First-principles data

Task: estimate the r2SCAN+U result for MgMnF5 (P-1) (at 300 K).
Answer: phononic part of the thermal conductivity 3.3 W/(m·K), lattice contribution to thermal conductivity in the isotopically pure limit 3.3 W/(m·K), κ<sub>L</sub> at 100 nm grain size 2.9 W/(m·K), thermal diffusivity due to phonons 1.2 mm²/s, heat capacity at constant volume (C<sub>v</sub>) 2.74 MJ/(m³ K) and heat-capacity-weighted mean anharmonic linewidth relative to frequency (%) 4.1

Task: estimate the r2SCAN meta-GGA result for Bi<sub>2</sub>TeO<sub>6</sub> (P2<sub>1</sub>/c).
Answer: Froehlich coupling parameter of the electron polaron 3.27, polaron binding energy E<sub>pol</sub> (electron) 175 meV, electron-polaron mass m<sub>pol</sub> 2.6 m_0 and effective LO phonon energy ħω_LO 51 meV